DFT results

formula	symmetry	method	zz component of the Ru electric-field-gradient tensor in its principal axis system [×10²¹ V/m²]	η of the EFG at Ru	modulus of the ruthenium nuclear quadrupole coupling e²Qq/h [MHz]	highest ν<sub>NQR</sub>(Ru) [MHz]	zz component of the Sn electric-field-gradient tensor in its principal axis system [×10²¹ V/m²]	η of the EFG at Sn
SnRu<sub>2</sub>La<sub>5</sub>	I4/mcm, no. 140	r2SCAN	-2.11	0.42	23.4	6.80	-3.42	0.00